DFT results

Within DFT-HSE06, As substituting for Sb in TiCu2Sb (P4/mmm) (1 in 8) is found to have a density of states N(E) averaged over approximately E<sub>F</sub> ± 0.4 eV of 0.349 states/eV per atom.

Bi<sub>2</sub>Sb<sub>3</sub>GaTe<sub>9</sub> (Cm, no. 8) was studied in rVV10, where its density of states N(E) averaged over approximately E<sub>F</sub> ± 0.4 eV equals 0.287 states/eV per atom.

Within DFT-PBEsol, PdScSi (P31m, no. 157) is found to have a density of states N(E) averaged over approximately E<sub>F</sub> ± 0.4 eV of 0.533 states/eV per atom.

A neutral Sn monovacancy in Sn<sub>3</sub>La<sub>3</sub>Ca<sub>2</sub> (P6<sub>3</sub>/mcm, no. 193) (simulation box of 32 atoms) was studied in DFT-HSE06 (remark: doubtful: the average over energy may be far from the value at the Fermi level itself, and can even change the other way), where its density of states N(E) averaged over approximately E<sub>F</sub> ± 0.4 eV equals 0.437 states/eV per atom.

Within DFT-PBEsol, Pt<sub>5</sub>NiFe (Imm2, no. 44) is found to have a density of states N(E) averaged over approximately E<sub>F</sub> ± 0.4 eV of 1.274 states/eV per atom, a near-E<sub>F</sub> spin polarization of -14.08 %, a largest single-site spin moment (m<sub>max</sub>) of 2.962 Bohr magnetons and a formation energy referenced to the Immm phases of FeNi<sub>6</sub> and FePt<sub>6</sub> of -14.86 meV/atom.

Within r2SCAN+rVV10, Sb incorporated on the Ge sublattice in Fe<sub>6</sub>BGe<sub>2</sub> (P-62m, no. 189) (1 out of 6) is found to have a density of states N(E) averaged over approximately E<sub>F</sub> ± 0.4 eV of 0.463 states/eV per atom, a near-E<sub>F</sub> spin polarization of -59.39 %, a total magnetization of the cell of 40.82 Bohr magnetons and a largest single-site spin moment (m<sub>max</sub>) of 2.567 Bohr magnetons.

Co<sub>5</sub>USi<sub>3</sub> (P4/mmm, no. 123) was studied in DFT-PBEsol (remark: doubtful), where its density of states N(E) averaged over approximately E<sub>F</sub> ± 0.4 eV equals 1.446 states/eV per atom and its near-E<sub>F</sub> spin polarization equals 28.35 %.

Within DFT-HSE06, VBa<sub>2</sub>S<sub>4</sub> (P2<sub>1</sub>/m, no. 11) is found to have a density of states N(E) averaged over approximately E<sub>F</sub> ± 0.4 eV of 0.001 states/eV per atom and a largest single-site spin moment (m<sub>max</sub>) of 0.941 Bohr magnetons.